{"formula": "LiLaNBr", "sg": "R3m", "xc": "GGA-PBEsol", "ε(0)": 14}
{"formula": "KCa2InBr6 (potassium calcium indium bromide)", "sg": "R3", "case": "fixed KSr2InBr6 cell", "xc": "GGA-PBEsol", "ε(0)": 11}
{"formula": "BiTeF", "sg": "P63mc", "xc": "GGA-PBEsol", "ε(0)": 31}
{"formula": "Zn2Li2AsP", "sg": "Cm", "case": "+2.4% [100] uniaxial strain", "xc": "r²SCAN", "ε(0)": 21}
{"formula": "AuBiO2", "sg": "C2/m", "xc": "GGA-PBEsol", "ε(0)": 26}
{"formula": "Cs2PbCl2At2", "sg": "I4/mmm", "case": "-2% uniaxial strain along [110]", "xc": "r²SCAN", "ε(0)": 11}
{"formula": "Sr3PtO4 (strontium platinum oxide)", "sg": "I4/mmm", "xc": "GGA-PBEsol", "ε(0)": 31}
{"formula": "Li2Cs2SeTe", "sg": "P4mm", "xc": "GGA-PBEsol", "ε(0)": 9}
{"formula": "CdHgZn3S5 (cadmium mercury zinc sulfide)", "sg": "R3m", "xc": "GGA-PBEsol", "remark": "doubtful", "ε(0)": 11}
{"formula": "Rb2SrCd2S4", "sg": "C2/m", "xc": "r2SCAN+D3(BJ)", "ε(0)": 9}
{"formula": "RbBiSe2 (rubidium bismuth selenide)", "sg": "R-3m", "xc": "GGA-PBEsol", "ε(0)": 30}
{"formula": "Cs2SiS3", "sg": "C2/m", "xc": "r²SCAN", "ε(0)": 7}
{"formula": "antifluorite lithium telluride", "case": "(001) biaxial strain, ε = -1.5%", "xc": "r²SCAN", "ε(0)": 8}
{"formula": "Al6N5As", "sg": "P31m", "xc": "GGA-PBEsol", "ε(0)": 12}
{"formula": "AcSCl", "sg": "F-43m", "case": "(111) biaxial strain, ε = +1%", "xc": "GGA-PBEsol", "ε(0)": 12}
{"formula": "ZnLi2SiS4", "sg": "Pmn21", "xc": "r²SCAN", "ε(0)": 7}
{"formula": "Mg4SbAs7", "sg": "P1", "xc": "r²SCAN", "ε(0)": 10}
{"formula": "LiTlZrF6 (lithium thallium zirconium fluoride)", "sg": "P312", "case": "+3% biaxial strain parallel to (0001), zero out-of-plane strain", "xc": "GGA-PBEsol", "ε(0)": 14}
{"formula": "ferroelectric orthorhombic zirconia", "case": "+1% biaxial strain parallel to (010), zero out-of-plane strain", "xc": "GGA-PBEsol", "ε(0)": 28, "observed": "unstrained ZrO2 (phase not stated): static permittivity 25"}
{"formula": "AgZnPO4", "sg": "I-4", "case": "+1.6% biaxial strain in the (001) plane, other dimensions held", "xc": "r2SCAN+D3(BJ)", "ε(0)": 7}
{"formula": "cesium niobate", "sg": "R3m", "xc": "r²SCAN", "ε(0)": 11}
{"formula": "LiO", "sg": "P42/mnm", "case": "at 6 GPa", "xc": "DFT-LDA", "ε(0)": 8}
{"formula": "MgZn2Se3 (magnesium zinc selenide)", "sg": "I-4m2", "xc": "GGA-PBEsol", "ε(0)": 9}
{"formula": "Ag4TeS7", "sg": "P1", "xc": "r²SCAN", "ε(0)": 12}